A neutral Tl-on-Zr antisite in Tl2PbZrS4 in C2/c (32-atom cell) was studied in HSE06, where its computed maximum bandgap in the neighbourhood of the Fermi energy equals 0.974 eV and its computed electronic gap between occupied and empty levels equals 0.000 eV.

Within MS-B86bl, the (110) surface of LaYPt2 in Amm2 (10.2 Å film) is found to have a vacuum work function of 2.89 eV.

The (100) surface of Sn2SbSe4 in Fdd2 (3.5 Å film) was studied in r2SCAN, where its D(E) averaged from about 0.2 eV below to about 0.2 eV above EF equals 0.375 states/eV per atom.

Ge8SiC in Imm2, orthorhombic was studied in r2SCAN, where its lattice constant a equals 3.839 Å, its unit-cell edge length b equals 3.841 Å and its unit cell dimension c equals 27.29 Å.

Within HSE06, a (110) slab of La4HfAs5 in I4, tetragonal (film thickness 13.3 Å) is found to have a vacuum work function of 2.64 eV.

Ru4NiAl2Ge3 in Cm, monoclinic was studied in HSE06, where its cell volume per atom equals 13.0 Å^3/atom.

A Gd-on-Pb substitution (site 1 of 2) in red lead in Pbam, orthorhombic (1 in every 12 substituted) was studied in PBEsol, where its lattice constant a equals 6.630 Å, its unit-cell edge length b equals 10.06 Å, its unit cell dimension c equals 3.471 Å, its ⟨d⟩ from the doped site to its 6 NNs equals 2.307 Å and its change in cell volume per atom equals -0.496 %.

A (110) slab of tetragonal yttrium disilicide (film thickness 11.1 Å) was studied in PET-OMAD-S (machine-learned potential), where its surface energy γ equals 0.87 J/m^2.

A (001) slab of Ba2TaO4 in I4/mmm, tetragonal (film thickness 13.3 Å) was studied in SevenNet-0 (machine-learned potential), where its surface energy γ equals 0.11 J/m^2.

Rh2Co5 in R-3m, rhombohedral was studied in SevenNet-l3i5 (machine-learned potential) (remark: without LO-TO splitting), where its highest-frequency Γ mode without LO–TO splitting equals 282 cm⁻¹.

Within mBEEF, neutral H at an interstitial site in AlB6N7 in C2, monoclinic (56-atom supercell) is found to have a total spin magnetic moment of the cell of 1 μ_B and a largest local magnetic moment (spin contribution) of 0.353 μ_B.

A neutral O-site vacancy (next to 1 Bi, 1 In and 1 Ru) in RuIn2BiO8 in Cmmm, orthorhombic (24-atom simulation cell, with respect to the elemental phases) was studied in r²SCAN+D3(BJ) (remark: doubtful: it includes the strain energy of another functional's geometry), where its formation enthalpy equals 1.99 eV.